compound & case & theory & ²⁷Al CQ [MHz] & Voronoi spin population of the atom [electrons] \\
\hline
aluminum nitride (AlN) & ruthenium replacing aluminum, charge -2, spin 3/2, about C3v symmetry, nucleus: Al with 4 N at 1.81 to 1.92 Å, 3.1 Å from the atom with the most spin, mean of 6 alike & PBEsol on HSE06 geometries & -6.83 & 0.028 \\